DFT results

When As_Ti defect at a depth of 4.2 Å in Si-terminated C49-TiSi₂(021) (axes a < c < b) is calculated with rev-vdW-DF2 (remark: the real surface would probably be partly covered by its own adatoms), the height of As above the clean surface's top atoms is -3.69 Å, the displacement of As from the lattice site is 0.68 Å, the distance from As to the nearest Si is 2.40 Å, the distance from As to the nearest Ti is 2.82 Å, the Bader charge of As is -0.49 e and the largest displacement of a host atom is 0.27 Å.